Computed values

At the transition-state theory with Eckart tunneling on ωB97M-V//ωB97X-D3(BJ) level, gas-phase ligand exchange between SiH$_{2}$I$_{2}$ and SiCl$_{4}$ to form SiHClI$_{2}$ and SiHCl$_{3}$ (remark: not checked against measurements) shows a log10 k at 100 °C (high-pressure limit, k in cm³ molecule⁻¹ s⁻¹) of -40.9, a log10 k at 200 °C (high-pressure limit, k in cm³ molecule⁻¹ s⁻¹) of -35.5, a log10 k at 300 °C (high-pressure limit, k in cm³ molecule⁻¹ s⁻¹) of -32.0 and a log10 k at 400 °C (high-pressure limit, k in cm³ molecule⁻¹ s⁻¹) of -29.5.

According to transition-state theory with Eckart tunneling on ωB97M-V//ωB97X-D3(BJ), the gas-phase abstraction reaction of Pt(CH$_{3}$)$_{2}$(CO)$_{2}$ with OH to give Pt(CH$_{2}$)(CH$_{3}$)(CO)$_{2}$ and H$_{2}$O (remark: not checked against measurements; overstated, as the saddle lies below the reactants) has a log10 k at 100 °C (high-pressure limit, k in cm³ molecule⁻¹ s⁻¹) of -12.4, a log10 k at 200 °C (high-pressure limit, k in cm³ molecule⁻¹ s⁻¹) of -12.4, a log10 k at 300 °C (high-pressure limit, k in cm³ molecule⁻¹ s⁻¹) of -12.4 and a log10 k at 400 °C (high-pressure limit, k in cm³ molecule⁻¹ s⁻¹) of -12.4.